Computed values

compound & symmetry & case & functional & remark & equilibrium activation energy for diffusion by the C vacancy mechanism, relative to its most stable site (Zr-rich limit) [eV] & Q (V_C mechanism, equilibrium, C-rich, from the most stable site) [eV] \\
\hline
cubic zirconium carbide (ZrC) & Fm3̄m & dissolved Co, chemical-potential range limited by precipitation of the pure elements or by vacancies forming spontaneously, without other compounds as competing phases & r2SCAN meta-GGA & this method missed its lab check & 2.16 & 3.96 \\